Simulation summary

[DD-RSH-CAM with spin-orbit coupling] ZnAlBS₄ [I-4]: theoretical DD-RSH-CAM direct–fundamental gap difference E_g,dir − E_g = 0.04 eV